Computed values

r2SCAN predicts that a neutral vacancy on the As sublattice (V_{As}) in FeNb6As2 [P31m] (27-atom supercell) has a density of states within about 0.4 eV of the Fermi level of 0.670 states/eV per atom.

PBEsol predicts that neutral antisite Ge on the Al sublattice (Ge_{Al}) in AlBaGe [P63/mmc] (48-atom supercell) has a density of states within about 0.4 eV of the Fermi level of 0.489 states/eV per atom.